Calculated properties

Q: What does ωB97M-V//ωB97X-D3(BJ) give for gaseous LuI (name: lutetium monoiodide) (remark: more diffuse functions might bind the anion more)?
A: The Lu 5d share of the extra electron's orbital in the relaxed anion is 28 %, the share of the extra electron's orbital in the relaxed anion that lies outside the free atoms' occupied shells is 70 % and the root-mean-square radius of the extra electron's orbital in the relaxed anion is 3.5 Å.